{"compound": "O vacancy occupied by a single H atom in amorphous In-Si-Zn-O (In:Si:Zn = 3:1:2)", "system": "H bound to a pair of Zn atoms at distances of 1.60 and 1.76 Å, q = -1, no O closer to H than the one at 2.58 Å", "method": "r²SCAN", "remark": "a learned potential made the glass; this method's wavenumbers just missed their lab check", "highest hydrogen mode frequency, harmonic [cm^-1]": 1637, "H Bader charge [e]": -0.43}
{"compound": "clean Al(111)", "system": "ordered monolayer of the thiol C11H24OS (R-SH → RS* + ½ H2, R = 11-hydroxyundecyl), surface density 3.63 molecules per nm², 1 in each cell", "method": "optB88-vdW on rev-vdW-DF2 geometries", "remark": "not checked against measurements; a thicker slab binds a little more weakly", "energy of reaction per attached molecule starting from the unfunctionalised substrate and the gas (negative if downhill) [eV]": -2.58}
{"compound": "amorphous HfO₂ surface with 6.7 OH groups per nm²", "system": "band of the O-H stretch of weakly hydrogen-bonded OH bonded to two Hf (the higher in wavenumber of 2 such; one mode per cell) at the reacting site before the step O-HfCl3* + H2O → O-HfCl2(OH)* + HCl (earlier: HfCl4 binds at O-H and loses Cl as HCl), A_cell = 1.2 nm²", "method": "GGA-PBEsol", "remark": "not checked against measurements; one small patch, and a learned potential made the glass", "out-of-plane IR intensity per cell [km/mol]": 1.2}
{"compound": "amorphous HfO2 and amorphous SiO2 between TiN(001) electrodes with 1.7 more O per nm²", "system": "F on O's site (2.1 Å into the amorphous HfO2 from the electrode's outer plane; nearest its centre are F at 0.0 Å, Hf at 2.0 Å and Hf at 2.2 Å) in a stack", "method": "PBEsol on r2SCAN geometries", "remark": "atoms' shifts narrowly missed their lab check; one small model of the interface; the stack has a lower, rebuilt form", "defect-induced N 1s XPS binding energy shift in the initial-state approximation, averaged over 2 atoms located 2.9 Å from the center of the defect [eV]": 0.07, "defect-induced initial-state N 1s core-level shift for one atom 3.1 Å from the defect center [eV]": 0.04, "defect-induced initial-state O 1s core-level shift for one atom 3.1 Å from the defect center [eV]": 0.07, "defect-induced initial-state O 1s core-level shift for one atom 3.2 Å from the defect center [eV]": 0.15, "defect-induced initial-state N 1s core-level shift for one atom 3.2 Å from the defect center [eV]": 0.04, "defect-induced initial-state O 1s core-level shift for one atom 3.3 Å from the defect center [eV]": 0.05}
{"compound": "AlRh", "space_group": "Pm3̄m, #221", "system": "vacancy-assisted Ga migration, substituting for Rh, as a complex with a vacant Rh site", "method": "optB86b-vdW on r2SCAN geometries", "remark": "not checked against measurements; an upper bound; activation energies built on it missed their lab check", "3D migration barrier [eV]": 3.23, "highest transition-state energy among the impurity hops, referenced to the ground-state impurity–vacancy complex [eV]": 0.93}
{"compound": "Mo/Ag(111) (single adatom, 1.5% biaxial compression)", "method": "r2SCAN+rVV10", "remark": "not checked against measurements", "ΔE_hop, easy direction [eV]": 0.030}
{"compound": "Al₂Cu", "space_group": "I4/mcm, #140", "system": "Y-on-Cu substitution, chemical potentials bounded by the elemental phases or spontaneous vacancy formation, competing compounds not considered", "method": "RPBE on r2SCAN geometries", "remark": "not checked against measurements", "defect formation energy of dissolved Y, Cu-rich chemical potentials, bulk Y reference [eV]": 2.01, "defect formation energy of dissolved Y, Al-rich chemical potentials, bulk Y reference [eV]": 1.55}
{"compound": "the reaction CH3NH2* → CH3* + NH2* on Al-terminated D023-ZrAl3(110)", "method": "optB88-vdW//rev-vdW-DF2", "remark": "not checked against measurements", "surface reaction energy ΔE, each adsorbate in its own cell [eV]": -1.21}
{"compound": "bilayer of BiTeCl (Te-Bi-Cl from the bottom) in AbC AcB stacking", "system": "site order: bottom to top, uppercase = anion", "method": "optB86b-vdW", "remark": "not checked against measurements", "calculated VBM–CBM gap [eV]": 0.93}
{"compound": "amorphous SiO2 of low density", "system": "reaction Si-O + HCl → Si-Cl + H-O of one molecule with one Si-O bond, at one 1.62 Å bond picked for a low transition state, with the attacked Si bonded to 4 O, and the leaving O to 2 Si at an angle of 129° to the bond", "method": "r2SCAN on r2SCAN+rVV10 geometries", "remark": "the same calculation in r2SCAN+rVV10 missed its lab check on reaction energies; the glass is a bond-switching model; the attacked bond doesn't fully break", "ΔE_rxn (vs. free molecule + empty glass, negative = favourable) [eV]": 0.69}
{"compound": "atomic F adsorbed on Si-terminated MnP-type RhSi(011) (axes b < a < c) precovered with 10.1 F per nm²", "system": "lateral cell area: 1.58 nm²", "method": "r2SCAN+rVV10//rev-vdW-DF2", "remark": "the same calculation in rev-vdW-DF2 missed its lab check on clean surfaces; the surface itself rearranges; the layer has a lower arrangement that the search missed; may include a further rebuilding of the surface", "chemisorption or physisorption energy (negative if bound) [eV]": -4.82}
{"compound": "beta-Si₃N₄", "system": "Ta at an interstitial site, net magnetization 1 μB (q = 0), 0 μB (q = -1), metastable geometry for q = -1", "method": "DD-r2SCAN", "remark": "one charge is never the lowest (negative U)", "ΔQ in the one-dimensional configuration coordinate diagram (0/-1) [amu^½ Å]": 0.74, "largest atom displacement on changing charge state, 0/-1 [angstrom]": 0.05}
{"compound": "bare W(110)", "system": "Co atom (bonded to 7 C, and to W of the surface) of intact adsorbed CoCp(CO)2, coverage 0.88 per nm²", "method": "PBEsol ΔSCF on r2SCAN+rVV10 geometries", "remark": "not checked against measurements; at best metastable, as a reacted form is lower; less sure for a transition metal in a compound", "core-level Co 2p3/2 binding-energy shift (relative to Co bonded to 7 C in gaseous CoCp(CO)2, after adding the adsorbate-free surface's work function) [eV]": -2.22}
{"compound": "amorphous Ga2O3", "system": "Ga atom (bonded to 4 O; 3.86 Å from the defect) at interstitial H (charge -1; as a hydroxyl; nearest metals Ga at 2.5 Å, Ga at 2.5 Å, Ga at 2.7 Å, Ga at 2.9 Å and Ga at 3.1 Å)", "method": "LAK on r2SCAN geometries", "remark": "such values missed their lab check; a learned potential made the glass; metals trap two of the electrons; the sign means little, as η is near 1", "⁷¹Ga NMR quadrupolar coupling parameter C_Q [MHz]": 15.7}
{"compound": "Mo3Al", "space_group": "Pm-3n", "system": "free-standing 0.42 nm diameter [111] nanowire, 8 atoms per repeat, as Al2Mo6", "method": "r²SCAN", "remark": "partly reconstructed from the ideal cut; magnetic here, unlike the bulk, perhaps spuriously; another spin state competes", "N(EF) (with broadening, EF within the gap) [states/(eV atom)]": 0.0718}
{"compound": "clean NiO(100) surface", "system": "reaction Ni* + 2 HCl(g) + 2 NH3(g) → Ni vacancy holding 2 H + NiCl2(NH3)2(g) at a top Ni atom (originally bonded to 5 O), A = 1.38 nm² per surface cell", "method": "r2SCAN+rVV10", "remark": "not checked against measurements; another spin state is close in energy", "overall reaction energy, normalised to the number of atoms removed [eV]": -1.80}
{"compound": "HfS₂ in space group P-3m1 doped to 6.2×10²⁰ cm⁻³ with Cl on the S sublattice (2.08% of sites)", "system": "layered crystal in bulk form, neutral dopant superlattice, r2SCAN+rVV10 cell parameters of the undoped host, SOC excluded", "method": "HSE06 on r2SCAN+rVV10 geometries", "remark": "not checked against measurements", "Fermi level referenced to the CBM in the charged, jellium-compensated undoped cell with as many conduction electrons [eV]": 0.116}
{"compound": "a-InGaZnO (In:Ga:Zn = 3:2:1)", "system": "Zn atom (bonded to 4 O; 2.55 Å from the defect) at interstitial H (charge +1; as a hydroxyl; nearest metals In at 2.5 Å, Zn at 2.5 Å, Zn at 2.8 Å, In at 2.9 Å and In at 3.0 Å)", "method": "LAK on r2SCAN geometries", "remark": "such values missed their lab check; a learned potential made the glass", "electric quadrupole interaction constant C_Q(⁶⁷Zn) [MHz]": 17.9}
{"compound": "bare Cu(110)", "system": "C atom (in C3H9Si; bonded to 3 H and Si; one of 3 alike) of the adsorbed product of the step SiMe3(NMe2) → SiMe3* + NMe2*, coverage 0.93 per nm²", "method": "r2SCAN on r2SCAN+rVV10 geometries", "remark": "the product may have lower forms", "Bader charge on C in the ground state [e]": -0.70, "Bader charge on core-ionised C, counting the hole's positive charge [e]": -1.42, "Bader electrons gained by the adsorbate upon core-hole creation (overestimates the charge transfer)": 0.56, "range (max − min) of C 1s shifts over like atoms in the initial-state approximation [eV]": 0.15}
{"compound": "AlN", "system": "defect pair of the N vacancy and a Li-on-Al substitution, charge +2, spin 1/2, about Cs symmetry, nucleus: N with 3 Al at 1.82 to 1.85 Å and 1 Li at 1.86 Å, 3.31 Å from the atom with the most spin, mean of 2 alike", "method": "HSE", "isotropic ¹⁴N hfcc [MHz]": 3.42, "¹⁴N anisotropic hyperfine constant b (A∥ = a + 2b) [MHz]": 2.54, "e²Qq/h (¹⁴N) [MHz]": -0.60, "EFG asymmetry (Vxx − Vyy)/Vzz": 0.35, "spin-up minus spin-down electron count in the atom's Voronoi cell [electrons]": 0.047, "local s-channel spin population (PAW-sphere projection) [electrons]": 0.002}
{"compound": "a-InGaZnO (In:Ga:Zn = 1:4:1)", "system": "O atom (neighbours Ga at 1.87 Å (which has 4 O), Ga at 2.04 Å (6 O), In at 2.08 Å (5 O)), pristine, quenched model 2, 1 eV broadening, energies calibrated against the measured ZnO peak", "method": "LAK with a full core hole on r2SCAN geometries", "remark": "such values missed their lab check; a learned potential made the glass", "O K-edge absorption threshold (taken at a cross-section of 0.25 Mb) [eV]": 531.98, "intensity-weighted mean energy of the O K-edge absorption (528–548 eV) [eV]": 538.48, "energy of the 1st of 3 peaks in the oxygen K-edge X-ray absorption spectrum [eV]": 535.3, "energy position of oxygen K-edge XANES peak 2 of 3 [eV]": 539.0, "hν at O K-edge XAS peak 3 of 3 [eV]": 543.8}
{"compound": "HF/fluorinated Y₂O₃(111) (bixbyite, 1.0 HF per nm² adsorbed on a surface with 3.1 bridging F per nm²)", "system": "A = 1.94 nm² per surface cell", "method": "HSE06//r2SCAN+rVV10", "ΔV_vac relative to the unmodified surface, referenced to the bulk-like potential in the slab interior [eV]": -0.31}
{"compound": "initially bare TiN(100), then modified (N replaced by 3 F: 5.6 per nm²)", "system": "recoil ejection of TiF from the surface, kick along the outward normal to the group TiF as a whole, which has 1 Ti-N and 3 Ti-F bonds to the surface and whose Ti lies 0.74 Å below the highest atom, 0.71 nm² cell at 0 K", "method": "r2SCAN molecular dynamics", "remark": "not checked against measurements; the threshold for a recoil of one of its atoms alone could be quite different", "energy threshold for recoil-induced ejection (E_thr) [eV]": 9.15, "recoil-threshold to frozen-atom-removal energy ratio": 1.08}
{"compound": "a-InGaO (In:Ga = 1:1)", "system": "O atom (neighbours Ga at 2.00 Å (which has 4 O), In at 2.15 Å (5 O), In at 2.24 Å (6 O), In at 2.39 Å (6 O); 2.19 Å from the defect) at an O vacancy (charge +2; the missing O was bonded to 1 In and 3 Ga; nearest metals Ga at 2.2 Å, Ga at 2.3 Å, Ga at 2.3 Å, In at 2.7 Å and Ga at 3.0 Å)", "method": "HSE06 on r2SCAN geometries", "remark": "such values missed their lab check; a learned potential made the glass", "nuclear quadrupole coupling constant C_Q of ¹⁷O [MHz]": -1.82, "electric-field-gradient (EFG) asymmetry η": 0.65}